formula, space group, case, theory, remark, surface energy [J/m2]
Cr2VTe3, P63/mcm, (10-10) surface, r2SCAN+rVV10, -, 0.75
K2TlBi2F10(010), Pmmm, -, r²SCAN, -, 0.22
ZnZrN2(10-10), P63mc, another cut, r²SCAN, -, 1.81
ZnSnSb2(102), Pmma, -, r2SCAN+rVV10, -, 0.60
Fe5Si3(201), Pbam, -, r²SCAN, -, 1.71
Cu2MgGeSe4(101), Pc, -, r2SCAN+rVV10, may be polar, 0.60
ScCuSn(111), F-43m, -, r²SCAN, -, 1.57
Cu2AuAsS4(312), I-42m, -, r2SCAN+rVV10, perhaps lowered by a distortion, 0.44
Fe3PtN(100), Pm-3m, -, r²SCAN, -, 1.78
InSn3Sb(71-2), C2/m, -, r2SCAN+rVV10, -, 0.72
Cr4Tc2NiAl2B6, Cmmm, "(131) surface, no spin", GGA-PBEsol, -, 2.58
HfTi(100), Pm-3m, -, GGA-PBEsol, -, 1.77
Rh2CoGa(111), Fm-3m, -, r²SCAN, -, 2.20
Rh2WO6(210), P42/mnm, -, r²SCAN, -, 1.57
BaBi2O6(11-22), P-31m, -, r²SCAN, -, 0.78
V9InSn2(001), Cmcm, -, GGA-PBEsol, -, 1.97
BO(120), Pnnm, -, r2SCAN+rVV10, -, 0.30
CuAl2O4(110), I41/amd, -, r²SCAN, -, 1.41
wurtzite BeSe, P63mc, (21-30) surface, r²SCAN, -, 0.51
ScHg2Sn(101), P4/mmm, -, r2SCAN+rVV10, -, 0.97
NaFeS2(101), I-42d, -, r²SCAN, perhaps lowered by a distortion, 0.68
YZr2NbO8(100), I-42m, -, r²SCAN, -, 1.61
ZnGa6PbAs8, F-43m, (211) surface, r²SCAN, -, 0.78
FrRbRaSrBi2(001), Pmc21, -, r²SCAN, -, 0.29